Simulation summary

Crystal	Symmetry	System	Method	Remark	Result
Rh(110) slab with a single Br-for-Rh substitution at 4.0 Å depth	-	-	r2SCAN+rVV10 on rescaled rev-vdW-DF2 geometries	the same calculation in rev-vdW-DF2 missed its lab check on pure metals	E_f(Br_Rh) vs. HBr(g) − 0.5 H₂(g) and solid Rh 3.21 eV; energy of segregation from the corresponding site 5.2 Å deep to this site (negative if favorable) -0.05 eV
an O vacancy with 2 N in place of 2 O beside it near the interface of amorphous Al2O3 on amorphous InGaZnO4	-	0.6 Å into the amorphous Al2O3 from interface 1	HISS	one site in one model; a metastable level in HSE06; includes a wider rearrangement of the stack; the same calculation in HSE06 missed its lab check	thermodynamic transition level ε(+3/+2) relative to the valence band maximum of amorphous InGaZnO₄ 1.85 eV; thermodynamic transition level ε(+2/+1) relative to the valence band maximum of amorphous InGaZnO₄ 2.26 eV; thermodynamic transition level ε(+1/0) relative to the valence band maximum of amorphous InGaZnO₄ 2.40 eV
amorphous InGaO_x (In/Ga = 1/1)	-	In atom (bonded to 6 O; 3.24 Å from the defect) at interstitial H (charge -1; as H on metal; nearest metals Ga at 1.6 Å, Ga at 2.0 Å, Ga at 2.8 Å, In at 3.2 Å and In at 3.2 Å)	DFT-r2SCAN	such values missed their lab check, which had only other elements; a learned potential made the glass; usually not the lowest form at this charge	C_Q(¹¹⁵In) -243 MHz; EFG tensor asymmetry 0.42
H-MoSTe on WSe₂ (bilayer, AbA BaB, S-Mo-Te bottom to top)	-	site letters run upward, cations lowercase and anions uppercase, layers constrained to equal in-plane lattice constants	optB86b-vdW	not checked against measurements	change in electrostatic potential from the bottom vacuum to the top vacuum 1347.8 mV; interlayer shear frequency ω_S in the rigid-layer model 15.5 cm-1; interlayer breathing frequency ω_LB in the rigid-layer model 29.1 cm-1
beta-Ga2O3	C2/m	interstitial C, net spin 0 μB at charge +2 and 1 μB at charge +1	DD-r2SCAN	one charge is never the lowest (negative U); the host also self-traps holes; such barriers missed their lab check, and real ones can be far lower	classical hole capture barrier at charge +1 from the configuration coordinate diagram 1.54 eV
In-Ga-Zn oxide (amorphous, 2:1:1 metal atomic ratio)	-	In atom (bonded to 6 O; 3.41 Å from the defect) at interstitial H (charge -1; as H on metal; nearest metals Zn at 1.6 Å, In at 2.1 Å, Ga at 2.7 Å, Zn at 2.8 Å and In at 3.2 Å)	HSE06 on r2SCAN geometries	such values missed their lab check, which had only other elements; a learned potential made the glass; usually not the lowest form at this charge	C_Q(¹¹⁵In) 341 MHz
the reaction Al(C2H5)2(Cp)* → Al(C2H5)(Cp)* + C2H5* on Al-terminated RuAl(100)	-	-	r2SCAN+rVV10//rev-vdW-DF2	the same calculation in rev-vdW-DF2 missed its lab check	activation energy from the adsorbed reactant 0.84 eV; TS energy vs. gas-phase reactant -0.93 eV
aqueous ligand substitution [CoCl₄(H₂O)₂]⁻ + Cl⁻ → [CoCl₅(H₂O)]²⁻ + H₂O	-	-	r2SCAN-D4/SMD//B3LYP-D4 with no outer waters	the same calculation in ωB97M-V/SMD missed its lab check; the method's mean absolute error on like measurements is 8.8 log units; a closed shell was kept, though an open one is lower; a structure keeps a stray imaginary mode; a species may have a lower form	lg K for complex formation at 25 °C -1.0
gas-phase dissociation GaMe(OH2) → Ga(OH2) + CH3	-	-	CCSD(T)//ωB97X-D3(BJ)	not checked against measurements	bond dissociation energy at 0 K 2.69 eV
gaseous TiOCl⁻	-	triplet, anion of: chlorooxotitanium	ωB97X-D3(BJ)	-	Ti-O internuclear distance 1.647 angstrom; Ti-Cl internuclear distance 2.382 angstrom; Cl–Ti–O valence angle 128 °
Mo(NtBu)2(NMe2)2 adsorbed on amorphous SiO2 with 4.1 F per nm²	-	coverage 0.69 per nm², intact	RPBE-D3//r2SCAN+rVV10	not checked against measurements; one small patch, and a learned potential made the glass; the surface is metastable, as it has a lower form	adsorption energy E_ads (negative = exothermic) -0.74 eV
cubic zinc selenide	-	copper at the zinc position	DFT-r2SCAN	-	number of unpaired electrons in the 0 charge state 1; number of unpaired electrons in the -1 charge state 0.0